fluorinated In2O3(111) (bixbyite) with 3.4 μ-F per nm², recoil ejection of O from the surface, one trajectory, O atom with 3 O-In bonds to the surface, 0.63 Å down from the highest atom, given 7.463 eV at 50° from the outward surface normal, random unshadowed azimuth, cell area 1.78 nm², T = 0 K
functional: r²SCAN molecular dynamics
maximum restoring force on the O atom: 2.23 eV/Å
O rise at F_max: 1.46 Å
θ_exit (from the surface normal, as the O comes clear): 61 °
lateral KE of the ejected O as it comes clear: 0.41 eV
slab kinetic energy as the O atom clears the surface: 0.71 eV
maximum atomic displacement in the slab as the O atom clears the surface: 0.49 Å

monoclinic ZrO2 (#14), substitutional Ga impurity at the Zr site adjacent to a substitutional N impurity at the O site, most stable configuration of each charge state
functional: HSE06 hybrid DFT
remark: not checked against measurements
hydrostatic strain-induced shift in formation energy for charge state q = +2 at ΔV/V = -1.5%, with E_F at the valence band maximum: 39 meV
hydrostatic strain-induced shift in formation energy for charge state q = +2 at ΔV/V = +1.5%, with E_F at the valence band maximum: -59 meV
strain-induced shift in formation energy under -2% in-plane biaxial strain on (001), q = +2, E_F = E_VBM: 46 meV
strain-induced shift in formation energy under +2% in-plane biaxial strain on (001), q = +2, E_F = E_VBM: -228 meV
change in defect formation energy at -1% strain under uniaxial stress along [100], charge state +2, Fermi level at the VBM: 44 meV
change in defect formation energy at +1% strain under uniaxial stress along [100], charge state +2, Fermi level at the VBM: -53 meV

a-InGaZnO (In:Ga:Zn = 3:2:1), In atom (bonded to 6 O; 3.92 Å from the defect) at interstitial H (charge -1; as H on metal; nearest metals Zn at 1.8 Å, In at 1.8 Å, In at 2.7 Å, Zn at 3.3 Å and Zn at 3.3 Å)
functional: r2SCAN meta-GGA
remark: such values missed their lab check, which had only other elements; a learned potential made the glass; usually not the lowest form at this charge
¹¹⁵In quadrupolar coupling constant C_Q: -317 MHz
electric field gradient asymmetry parameter: 0.73

first transition state in the aqueous cleavage of the Ge-Ge bond of Ge(OGeH3)(GeH3)2-GeH3 (a cluster model of germanium under its native oxide) by HF, 3 further explicit waters, etchant at 1 mol/L, direct path with no adduct; at this point: Ge-F forms, Ge-Ge breaks and H transfer
functional: ωB97M-V/SMD//B3LYP-D4
Wiberg bond index (WBI) for the Ge-Ge bond to the departing group: 0.20
partial charge on the central Ge from IAO population analysis: 0.86 e
IAO charge q(Ge) of the leaving atom: -0.36 e
WBI(Ge–F, forming): 0.51